Task: estimate the ωB97M-V/C-PCM//B3LYP-D4 result for the combined attack of HF(aq) and H₃O⁺(aq) that cleaves the Si–N bond in silicon nitride modeled as the cluster Si(NH₂)₃-NHSiF₃ (reactants plus 3 explicit H2O, preformed etchant complex conc. 1 M, associative mechanism) (remark: this method missed its lab check; the change with temperature is unreliable; probably overstates the barrier, as another protonated group would leave first; ωB97M-V's Si-N barriers are far below those from measured etch rates).
Answer: log10 of the pseudo-first-order Eyring rate constant per bond in s⁻¹ at 80 °C and 1 mol/L preassociated etchant -1.2

Task: estimate the rev-vdW-DF2 with HSE06 band edges result for interstitial Cr in α-Al2O3 in R-3c (with the pure elements as reservoirs) (remark: a lower state may be missing; not checked against measurements).
Answer: formation energy for E_F in the middle of the band gap 5.51 eV and defect charge state q (E_F at midgap) 2 e

Q: What does CCSD(T)//PBE0-D3(BJ) give for the gas-phase reaction SiH2I2 + H2O → SiHI2(OH) + H2 (remark: not checked against measurements; the barrier from the reactants' complex may be much higher)?
A: The enthalpy of activation at 298 K (one step, relative to separated reactants) is 143.8 kJ/mol.

Task: estimate the transition-state theory on optB88-vdW//r2SCAN+rVV10 result for the reaction HCOOH → CHO2* + H* (by C-H scission) on clean Mo(110) surface (A = 1.12 nm², P = 10 Pa) (remark: r2SCAN+rVV10 missed its lab check on sticking probabilities).
Answer: log10 of the net rate per site in s⁻¹ at 150 °C, ignoring competing reactions 4.6, log10 of the net rate per site in s⁻¹ at 250 °C, ignoring competing reactions 4.5, log10 of the net rate per site in s⁻¹ at 350 °C, ignoring competing reactions 4.5 and log10 of the net rate per site in s⁻¹ at 450 °C, ignoring competing reactions 4.5

Task: estimate the LAK on r2SCAN geometries result for an O vacancy (charge +1; the missing O was bonded to 2 Ga and 1 Zn; nearest metals Ga at 1.9 Å, Ga at 1.9 Å, Zn at 2.6 Å, Ga at 3.1 Å and Ga at 3.3 Å) in non-crystalline Ga-Zn oxide of metal composition Ga:Zn = 5:1 (remark: not checked against measurements; a learned potential made the glass; this form is never the stable one in HSE06).
Answer: rms width of the whole ESR spectrum from In, Ga and H hyperfine coupling 40.5 mT, standard deviation σ of the entire In, Ga and H hyperfine pattern in ESR after removing the nucleus with the largest contribution 26.8 mT and spin PR (fraction of the ~170-atom supercell) 0.049

Q: What does optB88-vdW//rev-vdW-DF2 give for the reaction 3/2 Zn(C2H5)2(g) + 1/2 [IrCl3]2(g) → Ir(s) + 3/2 ZnCl2(g) + 3/2 C2H4(g) + 3/2 C2H6(g) (remark: this method missed its lab check, putting depositions too far uphill)?
A: The reaction energy from total electronic energies is -4.02 eV, the free energy of reaction, ΔG_r, at 200 °C and a partial pressure of 1 bar for each gas is -5.59 eV, the free energy of reaction, ΔG_r, at 300 °C and a partial pressure of 1 bar for each gas is -5.90 eV and the free energy of reaction, ΔG_r, at 400 °C and a partial pressure of 1 bar for each gas is -6.20 eV.

Q: What does PBEsol (partly with r2SCAN force constants) + T-matrix and Boltzmann transport give for a silver interstitial in c-silicon (defect charge +1, concentration 1e20 cm⁻³, carrier-phonon scattering not included) (remark: the same calculation in r2SCAN missed its lab check on dopants that give free carriers)?
A: The average phonon-defect relaxation rate 1/τ at 1 THz, force-constant change only is 0.039 ns⁻¹, the average phonon-defect relaxation rate 1/τ at 1.5 THz, force-constant change only is 0.22 ns⁻¹, the average phonon-defect relaxation rate 1/τ at 2 THz, force-constant change only is 0.87 ns⁻¹, the average phonon-defect relaxation rate 1/τ at 3 THz, force-constant change only is 37 ns⁻¹, the average phonon-defect relaxation rate 1/τ at 4 THz, force-constant change only is 40 ns⁻¹ and the average phonon-defect relaxation rate 1/τ at 6 THz, force-constant change only is 69 ns⁻¹.

Q: What does HSE06 on r2SCAN geometries give for an O atom (bonded to 1 In, 1 Ga and 1 Zn; 3.97 Å from the defect) at an O vacancy (charge +2; the missing O was bonded to 1 In, 1 Ga and 1 Zn; nearest metals Zn at 1.7 Å, In at 2.1 Å, Ga at 2.9 Å, Zn at 3.2 Å and Zn at 3.5 Å) in amorphous InGaZnO₄ generated with a cooling rate of 270 K/ps (remark: such values missed their lab check; a learned potential made the glass; includes a lasting rearrangement of the glass)?
A: The ¹⁷O quadrupole coupling constant (C_Q) is 5.36 MHz.

Q: What does GGA-PBEsol give for t-phase (P42/nmc) ZrO₂ with Gd and Si dopants on 12.5% and 6.25% of the cation sites and compensating vacancies on 3.12% of the O sublattice (zero stress, one Zr₂₆Gd₄Si₂O₆₂ special quasirandom structure (SQS)) (remark: not checked against measurements; the tetragonal cell is distorted, and is tetragonal only on average)?
A: The min(a_pc, b_pc, c_pc) is 5.090 Å, the pseudocubic lattice parameter b_pc, with a_pc ≤ b_pc ≤ c_pc is 5.140 Å and the long-axis lattice parameter of the pseudocubic cell is 5.145 Å.

Q: What does PBE0-D3(BJ)//ωB97X-D3(BJ) give for the gas-phase dissociative ionization e⁻ + GeMe3(Me-amd) → GeMe2(Me-amd) + CH3⁺ + 2 e⁻ (Me-amd: N,N'-dimethylacetamidinato) (remark: not checked against measurements)?
A: The thermochemical reaction threshold ΔE(0 K) is 13.29 eV.

Task: estimate the HSE06 + Boltzmann transport with a constant mean free path result for Tl₄Ba in C2/m (r2SCAN-relaxed structure, b < c < a) (remark: the same calculation in r2SCAN missed its lab check).
Answer: Hall carrier concentration n_H at 295 K (from the magnitude of the mean R_H) 1.12 ×10²² cm⁻³ and μ_H(295 K) per nm of mean free path 2.07 cm² V⁻¹ s⁻¹

Q: What does transition-state theory on rev-vdW-DF2//r2SCAN+rVV10 give for the reaction MoCl5 → MoCl4* + Cl* at a full inhibitor layer of dichlorodimethylsilane (bound by SiMe2Cl2 → SiC2H6* + 2 Cl*; 2.0 per nm²) on clean W(110) surface (A = 1.48 nm², P = 10 Pa) (remark: not checked against measurements; an unconfirmed saddle; the inhibitors move aside, over an unknown barrier; with estimated vibrations)?
A: The base-10 logarithm of the reverse rate coefficient in s⁻¹ at 400 °C is 7.6 and the lg of the reactive collision probability at the surface at 400 °C is 0.0.

Q: What does HISS give for O at an interstitial site in amorphous In-Ga-Zn oxide (In:Ga:Zn = 2:1:2 at. ratio) (at a site where it rests at charge 0 as a peroxide ion, with O bonded to Zn at 1.99 Å, Zn at 2.05 Å, and O bonded to Ga at 2.10 Å, In at 2.24 Å, Zn at 2.25 Å) (remark: a learned potential made the glass; not checked against measurements, and a related check on crystals missed; one site in one model)?
A: The E_CBM - E(-2/0) is 1.04 eV and the E(-2/0) - E_VBM is 2.10 eV.

Task: estimate the PBEsol (partly with r2SCAN force constants) + T-matrix and Boltzmann transport result for K on C's site in 3C-SiC in F-43m (charge +3, no free-carrier scattering, 1e20 defects/cm³) (remark: the same calculation in r2SCAN missed its lab check on dopants that give free carriers; the defect's scattering is probably a little low; may not be converged in the phonon mesh; from a small supercell, whose images affect the defect strongly).
Answer: κ_L at 200 K 249 W/(m K), κ_L at 400 K 152 W/(m K) and κ_L at 600 K 112 W/(m K)

Q: What does binary-encounter-Bethe (BEB) theory on Hartree-Fock orbitals with an ωB97M-V threshold give for gaseous AlCpCl (name: chloro(cyclopentadienyl)aluminium) (remark: not checked against measurements)?
A: The total electron ionization cross section at 50 eV is 16.1 Å², the total electron ionization cross section at 70 eV is 16.7 Å², the total electron ionization cross section at 100 eV is 16.0 Å², the total electron ionization cross section at 200 eV is 12.3 Å², the total electron ionization cross section at 500 eV is 7.09 Å² and the total electron ionization cross section at 1000 eV is 4.26 Å².

Task: estimate the transition-state theory on ωB97M-V//r2SCAN+rVV10 result for the reaction O-H* + HfCp(NMe2)3 → O-Hf(C5H5)(NMe2)2* + HNMe2 (HfCp(NMe2)3 = (cyclopentadienyl)tris(dimethylamido)hafnium) at a full inhibitor layer of ethanethiol (bound by EtSH + OH* → C2H5S* + H2O; 3.3 per nm²), less one molecule per cell, on a-HfO₂ (6.7 OH/nm²) (A = 1.19 nm², P = 10 Pa) (remark: not checked against measurements; a lower path may exist; one patch of a glass that a learned potential made; with estimated vibrations).
Answer: log10 of the rate constant from the adsorbed state in s⁻¹ at 250 °C -4.9